Calculated properties

r²SCAN gives the carbon-antimony pair (Cᵢ–Sb_{Si}) in diamond cubic Si (charge +1, Cs symmetry, atom: the defect's C, with 3 Si as neighbours) an ωE (stiffest axis, all other atoms clamped) of 895 cm⁻¹, a second-highest vibrational wavenumber from the single-atom partial Hessian (all other atoms frozen) of 835 cm⁻¹ and a single-atom vibrational frequency in the softest direction with all other atoms frozen of 185 cm⁻¹.
r²SCAN predicts that an interstitial hydrogen atom (Hᵢ) in orthorhombic HfO₂ in Pca2₁ (charge +1, C1 symmetry, atom: the defect's H, with 1 O and 2 Hf as neighbours) has an ωE (stiffest axis, all other atoms clamped) of 3466 cm⁻¹, a second-highest vibrational wavenumber from the single-atom partial Hessian (all other atoms frozen) of 948 cm⁻¹ and a single-atom vibrational frequency in the softest direction with all other atoms frozen of 783 cm⁻¹.
RPBE at r2SCAN's lattice gives phosphorus replacing carbon (P_{C}) in 4H-SiC in P6₃mc (4H polytype, charge +1, C3v symmetry, atom: the defect's P, with 4 Si as neighbours) an ωE (stiffest axis, all other atoms clamped) of 477 cm⁻¹.
RPBE at r2SCAN's lattice predicts that the tin-phosphorus pair (Sn_{Si}–P_{Si}) in quartz (SiO₂) in P3₂21 (charge +1, C1 symmetry, atom: the defect's P, with 4 O as neighbours) has an ωE (stiffest axis, all other atoms clamped) of 746 cm⁻¹.